Computed values

Compound & Symmetry & Case & Theory & Remark & Result & experiment \\
\hline
epsilon-SnCu3(001) surface & No. 59 & 14.3 Å thick layer & GGA-PBEsol & - & E_surf 1.0 J/m^2 & - \\
In6Cu2CoNi6 & No. 148 & - & DFT-LDA & - & magnetic moment 0.1 μ_B/atom & - \\
PtHfSi2(010) surface & No. 31 & 5.7 Å thick layer & PET-OMat-S (machine-learned potential) & - & E_surf 1.4 J/m^2 & - \\
SnInMg2Sr & No. 107 & - & r²SCAN & - & density of states within about 0.2 eV of the Fermi energy 0.233 states/eV per atom & - \\
BeZn2STe2 & P63mc & (10-10) surface, 6.9 Å film & HSE & - & E_vac − E_VBM 5.6 eV & - \\
Sr6InAl & I4/mmm & (100) surface, 14.3 Å film & GGA-PBEsol & - & work function φ 2.7 eV & - \\
geikielite (MgTiO3) & R-3 & Cd substituting for Ti, 25% Cd & PBEsol+SOC & - & calculated largest energy gap near the Fermi level 2.469 eV; calculated occupied-unoccupied gap 0.333 eV & undoped MgTiO3 (geikielite, R-3): band gap = 3.7 eV \\
Ti2HfC2N(110) surface & No. 107 & 6.6 Å thick layer & HSE03+SOC & - & density of states within about 0.2 eV of the Fermi energy 0.221 states/eV per atom & - \\
Nb4Ru5Co & C2/m & - & DFT-LDA & doubtful: it includes the strain energy of another functional's geometry & enthalpy of formation -0.2 eV/atom & - \\
orthorhombic Ba2SiO4 & Pnma & Lu substituting for Ba (7-fold site), 1 in 8 & HSE & - & calculated largest energy gap near the Fermi level 5.774 eV; calculated occupied-unoccupied gap 0.000 eV & - \\
Sc4Si3GeO14 & No. 1 & - & M05-2X & - & calculated band gap 10.1 eV & - \\
InNaRb2F6 & No. 225 & neutral Li interstitial (Li_i), pure-element reservoirs, 30-atom supercell & GGA-PBEsol & - & E_form 0.3 eV & - \\
HfRu2Si2 & I4/mmm & (100) surface, 6.1 Å film & GGA-PBEsol & - & density of states within about 0.2 eV of the Fermi energy 0.598 states/eV per atom & - \\
Sb4S2SeTe3 & No. 8 & sheet, thickness of 3 layers & r²SCAN+D3(BJ) & - & cleavage energy Ecl 0.4 J/m^2 & - \\
In2Ba3O4S2 & No. 139 & - & HISS & - & calculated band gap 1.9 eV & - \\
Mg2SnZnO4 & Pmm2 & Cu substituting for Zn, 1 in 4 & r²SCAN+D3(BJ) & - & substitutional energy 1.9 eV & - \\
PdCs2H2(001) surface & No. 58 & 13.6 Å thick layer & PET-OMat-S+D3(BJ) (machine-learned potential) & - & E_surf 0.3 J/m^2 & - \\
FeMn4Ge3 & No. 162 & neutral vacant Fe site (Va_Fe), 32-atom supercell & HSEsol & - & density of states within about 0.4 eV of the Fermi energy 0.313 states/eV per atom; DOS spin polarization near EF -26.04 %; net spin magnetization integrated over the cell 63.6 μB; largest single-site spin moment (m_max) 3.820 μB & - \\
Sn4Ge4Se3STe4 & No. 8 & - & rev-vdW-DF2 & doubtful: the gap is so narrow that the bands may be inverted & me* 0.21 m₀ & - \\
In2MnS2Se2 & No. 8 & Fe on the Mn site (Fe_Mn), sublattice concentration 1/4 & GGA-PBEsol & - & cell parameter a 6.882 angstrom; unit-cell parameter b 4.046 angstrom; lattice parameter c 12.06 angstrom; mean dopant–neighbour distance over the 5 closest atoms 2.416 angstrom; relative variation of the volume per atom -0.524 % & - \\
In5Ir2(001) surface & No. 15 & 11.4 Å thick layer & BEEF-vdW & - & work function φ 4.2 eV & - \\
GaTaO4 (gallium tantalate) & No. 12 & (100) face, 6.0 Å thick layer & HSE & - & mean NN distance 1.862 angstrom; distance between the top and bottom atomic planes of the slab 5.928 angstrom; shortest interatomic distance 1.748 angstrom & - \\
Pd2YSi & No. 194 & - & HSE & doubtful: it includes the strain energy of another functional's geometry & enthalpy of formation -1.0 eV/atom & - \\
Zr6InAl & Pm-3 & neutral Al-on-In antisite, 32-atom cell & r²SCAN & - & mean outward NN displacement Δr around the defect -0.038 angstrom; greatest distance moved by any host atom 0.039 angstrom & - \\
Sc8Ge3BiTe4 & No. 166 & - & HISS & - & density of states within about 0.4 eV of the Fermi energy 0.179 states/eV per atom & - \\
AlGa3Se4 & No. 156 & - & HSE06+D3(BJ) & - & calculated largest energy gap near the Fermi level 1.689 eV; calculated occupied-unoccupied gap 1.689 eV & - \\
FeScSi & - & (100) film, ~10 Å thick, indexed on the ordered crystal's axes, outermost Fe replaced by Mn & GGA-PBEsol & - & work function φ 4.0 eV & - \\
NaSO4(001) surface & No. 2 & 11.5 Å thick layer & SOGGA & - & calculated band gap 4.3 eV & - \\
AlNi2Ti2 & No. 127 & Co on the Ni site (Co_Ni), sublattice concentration 1/12 & HSE12s & - & density of states within about 0.4 eV of the Fermi energy 0.461 states/eV per atom & - \\
Sn2VBaF8(010) surface & No. 2 & 11.0 Å thick layer & HSE & - & calculated band gap 2.2 eV & - \\
SnAu2Ba2As & No. 187 & neutral vacant Ba site (Va_Ba), 24-atom supercell & r²SCAN & - & mean outward NN displacement Δr around the defect 0.023 angstrom; greatest distance moved by any host atom 0.187 angstrom & - \\
Ga2Pt2ScCa(11-20) surface & No. 164 & 4.4 Å thick layer & HSE & - & work function φ 3.9 eV & - \\